Calculated properties

Ca3BeON2 (space group P4/mmm); HSE; formation enthalpy: -1.54 eV/atom
Cd2SnSe4 (space group I-4); r²SCAN+rVV10; magnetization M: 0.00 μB/atom
NbAu3 (space group P4/mmm); r²SCAN; shear modulus: 40 GPa; Young's modulus: 112 GPa
NbV2C2 (space group R-3m), neutral C vacancy (Vac_C), C-rich regime; r²SCAN; formation energy: 1.47 eV
Cs2MgTe2 (space group Ibam); r²SCAN; shear modulus: 6 GPa; Young's modulus: 15 GPa
LiAg11V12F72 (space group C2/m); r²SCAN; mean atomic volume: 14.8 Å3/atom
Bi2S3 (space group R-3m); r²SCAN+rVV10; magnetization M: 0.00 μB/atom
LiZrGa2 (311) surface (space group P4/mmm); r²SCAN; vacuum work function: 3.58 eV
Ti2Rh3Cu (space group P-3m1); r²SCAN; mean atomic volume: 13.9 Å3/atom
TiO2-II (space group Pbcn), (121) surface; r²SCAN+rVV10; E_surf: 1.42 J/m2; vs expt.: TiO2 (rutile, P42/mnm): mean surface energy 2.2 J/m² (anhydrous surface)
orthorhombic ZnSiN2; r²SCAN; r2SCAN-calculated ε_inf: 4.78
NbGaGe (space group Fdd2); r²SCAN; density: 8.00 g/cm^3; energy above the lowest-energy combination of other phases: 26 meV atom⁻¹; cohesive energy Ec: 4.72 eV/atom; density of states at the Fermi level: 0.30 per eV per atom
AuIn5Se8 (space group P-42m); r²SCANh; theoretical band-gap energy: 0.95 eV
Mo4Cr3 (space group I4/mmm), spin-restricted; r²SCAN; formation enthalpy: 0.20 eV/atom
YTa7O19 (space group P-6c2); evGW0 from r²SCAN; minimum direct band gap (evGW0): 5.30 eV
Mn5Ga2Si (100) surface (space group I4/mmm); r²SCAN; vacuum work function: 4.51 eV